First-principles data

CuAl2 [I4/mcm], interstitial Ar, most stable site, Ar next to 8 Al and 4 Cu, host Al displaced off the lattice sites by r2SCAN meta-GGA -> shortest Ar-Al distance 2.55 Å, shortest Ar-Cu distance 3.09 Å, distance of Ar from the nearest ideal Al site (a vacated one) 1.81 Å
ScAl3 [Pm-3m], Ar interstitial migration, between jumps Ar replaces a lattice Al and forces it out, taken at the rate-limiting saddle for 3D migration, where Ar adjoins 3 Al and 2 Sc and host Al lies off the regular sites by r2SCAN meta-GGA -> shortest Ar-Al distance 2.20 Å, shortest Ar-Sc distance 2.49 Å, distance of Ar from the nearest ideal Al site (a vacated one) 1.08 Å, length of Ar's hop 4.09 Å